WC run on Zr₃Fe₂Cu(101) slab (P4/mmm), 8.9 Å thick layer finished: vacuum work function = 3.80 eV
PBEsol run on MoPt₅(010) slab (Cmmm), 11.8 Å thick layer finished: vacuum work function = 5.32 eV
HSE06 run on Ba₂CuZn(101̄0) slab (P6₃/mmc), 11.5 Å thick layer finished: vacuum work function = 2.54 eV
PBEsol run on VPd₅(010) slab (Cmmm), 17.1 Å thick layer finished: vacuum work function = 4.77 eV